{"formula": "Sr2InSn(110) surface", "sg": "Fm-3m, cubic", "case": "11.3 Å thick film", "xc": "r2SCAN", "mean NN distance [Å]": 3.459, "z_max − z_min of the slab's atomic positions [Å]": 8.934, "smallest interatomic separation [Å]": 3.423}
{"formula": "BaCuSi(11-20) surface", "sg": "P-6m2, hexagonal", "case": "8.2 Å thick film", "xc": "LDA", "near-Fermi-level density of states (DOS, window half-width ≈ 0.2 eV) [states/eV per atom]": 0.778}
{"formula": "La2ScPd4Sb3", "sg": "P-4m2, tetragonal", "xc": "PBEsol", "bulk modulus B_0 [GPa]": 100}
{"formula": "Ru3Ir2Co(10-10) surface", "sg": "P-3m1, trigonal", "case": "9.2 Å thick film", "xc": "r2SCAN", "mean NN distance [Å]": 2.569, "z_max − z_min of the slab's atomic positions [Å]": 8.323, "smallest interatomic separation [Å]": 2.467}
{"formula": "Zr2Pt2AlBi(110) surface", "sg": "I-42d, tetragonal", "case": "11.2 Å thick film", "xc": "PBEsol", "work function Φ [eV]": 3.98}
{"formula": "B1 zinc oxide", "case": "vanadium-on-Zn substitution, 3.7% V doping", "xc": "optPBE-vdW", "remark": "doubtful: the moment doesn't fit the electron count, so bands are partly filled on this k-mesh", "total magnetic moment per cell [μ_B]": 2.335, "highest spin magnetic moment among all atomic sites [μ_B]": 2.131}
{"formula": "ordered HfAs0.5P0.5", "sg": "R-3m, rhombohedral", "xc": "PBEsol", "length of lattice vector a [Å]": 3.706, "c-axis lattice parameter [Å]": 18.45, "ρ_calc [g/cm3]": 10.51, "mean NN distance [Å]": 2.594, "smallest interatomic separation [Å]": 2.549}
{"formula": "TiFe2Al5", "sg": "I4/mmm", "case": "(100) surface, 9.8 Å film", "xc": "LDA", "work function Φ [eV]": 4.31}
{"formula": "Sc2CoGa(110) surface", "sg": "Fm-3m, cubic", "case": "9.0 Å thick film", "xc": "SOGGA", "remark": "not the ground state; doubtful: it includes the strain energy of another functional's geometry", "surface energy per unit area [J m⁻²]": 1.43}
{"formula": "La2Nb25C27", "sg": "R-3m, rhombohedral", "case": "dopants on mutually distant sites", "xc": "SG4", "near-Fermi-level density of states (DOS, window half-width ≈ 0.4 eV) [states/eV per atom]": 0.367}
{"formula": "CrNi5Zn4(110) surface", "sg": "P4/mmm, tetragonal", "case": "5.5 Å thick film", "xc": "HSE06", "net magnetization [μB per atom]": 0.46}
{"formula": "GeGa2O4", "sg": "Ama2", "case": "N substituting for O (site 1 of 3), 1 in 24", "xc": "r2SCAN", "length of lattice vector a [Å]": 8.256, "b-axis length [Å]": 9.783, "c-axis lattice parameter [Å]": 5.069, "avg. dopant–NN distance (2 neighbors) [Å]": 1.874, "relative variation of the volume per atom [%]": -0.481}